Hf3Au2 (I4/mmm) was studied in r²SCAN, where its closest Hf–Au contact distance equals 2.83 Å and its nearest-neighbour Hf–Hf distance equals 3.12 Å.

Within r²SCAN, LaSeF (P-6m2) is found to have a convex hull distance ΔE_hull of 16 meV per atom, an E_coh of 5.78 eV/atom and a volumetric mass density of 6.13 g/cc.

Within r²SCAN, AcFeN2 (P3121) is found to have a formation energy of -0.94 eV/atom.

Zn2InGa9 (P6/mmm) was studied in r²SCAN, where its absolute value of the nuclear quadrupole coupling constant of indium equals 45.0 MHz and its highest zero-field quadrupole resonance frequency of the In nuclei equals 7.50 MHz.